Calculated properties

AM05 run on Zn3Rh3Ir3VTa2 (Imm2) (remark: doubtful: it includes the strain energy of another functional's geometry) finished: energy of mixing from TaIrRhZn and VIrRhZn in the I-4m2 structure = 1.760 meV/atom